Computed values

Task: estimate the DFT-PBEsol result for Cs$_2$CaCdSb$_2$ (P$\bar{4}$m2).
Answer: heat of formation -0.66 eV atom⁻¹

Task: estimate the DFT-r2SCAN result for Ba2ScZrO6 (C2/m) (on the lattice of Ba2YZrO6).
Answer: lowest Γ-point phonon frequency excluding acoustic modes (imaginary reported as negative) 80.87 cm^-1

Q: What does DFT-PBEsol give for Al1 Co1 F6 (No. 148)?
A: The elastic stiffness c13 is 26.97 GPa, the elastic stiffness c33 is 129.8 GPa, the elastic stiffness c44 is 61.24 GPa, the largest local magnetic moment (spin contribution) is 3.105 μ_B, the ν (Hill average) is 0.028 and the speed of sound (longitudinal, polycrystalline) is 5.106 km/s.

Q: What does OFR2 give for MgAl2O4 (Cmcm)?
A: The calculated band-gap energy is 5.36 eV.

Q: What does r2SCAN+SOC give for InCu$_3$ (P$\bar{6}$m2)?
A: The mean carrier speed at the Fermi energy is 8.840 10⁵ m/s.

Q: What does DFT-PBEsol give for CoPS (Pmn21) (+2% uniaxial strain along [100])?
A: The strain-induced change in total energy is 3.973 meV per atom and the longitudinal stress in uniaxial tension (+) or compression (−) is 4.895 GPa.

Q: What does r2SCAN-L give for gamma-TiCu (P4/nmm) (+1.5% biaxial strain in the (110) plane)?
A: The near-Fermi-level density of states (DOS, window half-width ≈ 0.2 eV) is 0.626 states/eV per atom, the mean carrier speed at the Fermi energy is 3.705 10⁵ m/s, the strain-induced change in total energy is 4.851 meV per atom and the mean in-plane stress (negative in compression) is 3.670 GPa.

Task: estimate the HSEsol result for Nb$_2$ReZn (P4/mmm).
Answer: elastic stiffness c13 190.9 GPa, elastic stiffness c33 206.6 GPa, elastic stiffness c44 113.2 GPa, ν (Hill average) 0.338, speed of sound (longitudinal, polycrystalline) 5.223 km/s and speed of sound (shear waves, polycrystal) 2.586 km/s

Q: What does PBE0 give for LiFeBr$_4$ (Cmmm)?
A: The maximum phonon frequency at Γ (simulation cell) is 347.8 cm^-1.

Task: estimate the DFT-r2SCAN result for In$_3$BP$_3$As (R3m).
Answer: density ρ 4.732 g/cm^3, mean NN distance 2.359 angstrom, cell length a 4.001 angstrom, unit-cell edge length c 39.73 angstrom and average distance from the B site to its 4 nearest neighbors 2.274 angstrom

Q: What does DFT-HSE06 give for silicon ditelluride (I$\bar{4}$2d) (-0.8% uniaxial strain along [001])?
A: The calculated band-gap energy is 1.75 eV.

Q: What does DFT (LDA) give for Ag2CdGeS2Te2 (Fmm2)?
A: The near-Fermi-level density of states (DOS, window half-width ≈ 0.2 eV) is 0.072 states/eV per atom, the shear modulus (VRH average) is 15.00 GPa, the Young's modulus (Voigt–Reuss–Hill average) is 41.44 GPa, the ν (Hill average) is 0.382, the speed of sound (longitudinal, polycrystalline) is 3.685 km/s and the speed of sound (shear waves, polycrystal) is 1.612 km/s.